First-principles data

compound & space group & functional & calculated bandgap [eV] \\
\hline
Cd$_4$CF$_4$ & I4/mmm, No. 139 & DFT-PBE & 1.3 \\